Calculated properties

- Ti2Pt2AlP (R3m), Ir(Pt) defect (next to 1 Al, 3 P and 4 Ti), substituted fraction x = 1/8: DFT-PBEsol substitution energy E_sub 0.4 eV
- ordered Si0.5Ge0.25Sn0.25 (R3m), Bi(Sn) defect, substituted fraction x = 1/7: PET-OMAD-S (machine-learned potential) substitution energy E_sub 0.8 eV
- CsHClF (Ima2), Se(Cl) defect, substituted fraction x = 1/8: DFT-PBEsol substitution energy E_sub 3.2 eV
- BaMg2Bi2 (P-3m1), Sb(Bi) defect, substituted fraction x = 1/12: DFT-r2SCAN substitution energy E_sub -0.4 eV
- delafossite CuInO2 (R-3m), Ti substituting for In, 1 in 7: DFT-PBE substitution energy E_sub -3.0 eV
- NiCuAl3 (P3m1), Ge(Al) defect (next to 6 Al, 2 Cu and 3 Ni), substituted fraction x = 1/18: PET-OMAD-S (machine-learned potential) substitution energy E_sub 0.6 eV
- PdTaNbSe6 (Cm), P(Se) defect (site 1 of 6), substituted fraction x = 1/30: SevenNet-0 (machine-learned potential) (remark: doubtful: it includes the strain energy of another functional's geometry) substitution energy E_sub 0.7 eV
- GeCu2O4 (Fddd), Sb(Ge) defect, substituted fraction x = 1/4: DFT-PBEsol (remark: doubtful) substitution energy E_sub 1.2 eV
- TiSiO4 (Cmmm), Cl substituting for O (next to 1 Si and 2 Ti), 1 in 16: WC (remark: doubtful: it includes the strain energy of another functional's geometry) substitution energy E_sub 4.3 eV
- Ba3ZrHf2O9 (P4/mmm), Fe(Hf) defect, substituted fraction x = 1/4: DFT-r2SCAN substitution energy E_sub 7.8 eV
- NbW2Mo2C5 (P3m1), Ti(W) defect (site 2 of 2), substituted fraction x = 1/8: PET-OMat-S (machine-learned potential) substitution energy E_sub 0.0 eV
- ordered PtGe0.5Si0.5 (Pmc21), Cu(Pt) defect (next to 4 Ge, 4 Pt and 2 Si), substituted fraction x = 1/16: DFT-PBE (remark: doubtful: it includes the strain energy of another functional's geometry) substitution energy E_sub 1.2 eV
- NbWS4 (P-6m2), Sb substituting for S (next to 3 W), 1 in 16: DFT (LDA) (remark: doubtful: it includes the strain energy of another functional's geometry) substitution energy E_sub 2.5 eV
- calcite-type aluminum orthoborate (R-3c), Ge(B) defect, substituted fraction x = 1/8: DFT-PBEsol (remark: doubtful: it includes the strain energy of another functional's geometry) substitution energy E_sub 5.9 eV
- ordered Mg0.5Zn0.5O (P-4m2), Al(Mg) defect, substituted fraction x = 1/8: DFT-r2SCAN (remark: doubtful) substitution energy E_sub 0.0 eV
- WSSe, P(Se) defect in a sheet, substituted fraction x = 1/12: MACE-MPA-0+D3(BJ) (machine-learned potential) substitution energy E_sub 0.9 eV
- MgZn2S2Se (P3m1), As substituting for Se, under +1.5% of biaxial strain in the (0001) plane (on the ordered crystal's own axes), 1 in 4: RPBE substitution energy E_sub 2.0 eV
- TiZrS3Se (P3m1), In(Zr) defect, substituted fraction x = 1/4: PET-OMat-S (machine-learned potential) (remark: doubtful: it includes the strain energy of another functional's geometry) substitution energy E_sub 4.5 eV
- H4PF (P63mc), Se(F) defect, substituted fraction x = 1/6: PW91 (remark: doubtful: it includes the strain energy of another functional's geometry) substitution energy E_sub 4.7 eV
- Al4N3P (Pm), Si substituting for N (site 1 of 3), under +1.5% of biaxial strain in the (001) plane (on the ordered crystal's own axes), 1 in 12: r2SCAN+rVV10 (remark: doubtful: it includes the strain energy of another functional's geometry) substitution energy E_sub 5.5 eV
- Ba2HfZrO6 (P4/mmm), Ca(Ba) defect, substituted fraction x = 1/6: DFT-r2SCAN substitution energy E_sub 0.8 eV
- TiNb2MoN4 (P-6m2), Sb(Mo) defect, substituted fraction x = 1/4: DFT-PBE substitution energy E_sub 5.1 eV
- ordered Mg0.5Zn0.5Se (P63mc), Cu(Mg) defect, at a (0001) biaxial strain of +1.2% (ordered structure's axes), site fraction 1/8: PET-OMat-S (machine-learned potential) substitution energy E_sub 2.5 eV
- GeTiO3, Li substituting for Ge in a sheet, 1 in 6: DFT-PBEsol substitution energy E_sub -0.9 eV
- PtNi2CuAl6 (P3m1), Sn(Al) defect (next to 6 Ni), substituted fraction x = 1/18: DFT-r2SCAN substitution energy E_sub 1.2 eV
- Mg2CdZn3O6 (P3m1), P substituting for O (site 5 of 6), 1 in 18: DFT-PBE substitution energy E_sub 4.2 eV
- CuAu-ordered GaSb0.5As0.5 (P-4m2), S(Sb) defect, substituted fraction x = 1/8: PET-OMat-S (machine-learned potential) substitution energy E_sub -0.6 eV
- In2GaAlAs2P2 (P1), Sn substituting for In (site 1 of 4), 1 in 8: PET-MAD-S 1.6+D3(BJ) (machine-learned potential) substitution energy E_sub 0.6 eV
- NbP (niobium phosphide) (I41md), Zr(Nb) defect, substituted fraction x = 1/18: r2SCAN+SOC (remark: doubtful: it includes the strain energy of another functional's geometry) substitution energy E_sub -0.3 eV
- HfPtSe4 (P-3m1), Br(Se) defect (next to 3 Pt), substituted fraction x = 1/16: DFT (LDA) (remark: doubtful: it includes the strain energy of another functional's geometry) substitution energy E_sub 0.3 eV
- NaCu2 (Fd-3m), Pb(Na) defect, substituted fraction x = 1/8: r2SCAN+SOC (remark: doubtful: it includes the strain energy of another functional's geometry) substitution energy E_sub -0.2 eV
- YPdAl (P31m), Co(Pd) defect (9-fold site), substituted fraction x = 1/9: DFT-PBEsol substitution energy E_sub 1.5 eV